First-principles data

Crystal; Space group; Functional; Remark; Energy of mixing from BP and AlP in the F-43m structure [meV/atom]
AlBP2; P-4m2; DFT-LDA; doubtful: the cell and its end members may not have kept one structure; 261.2